Simulation summary

ScInGa2Al3N7 [Cm] | PBEsol | energy of mixing from ScGa3Al3N7 and ScIn3Al3N7 in the Cm structure 2.101 meV/atom | hole mass (harmonic mean over directions) 1.156 m_e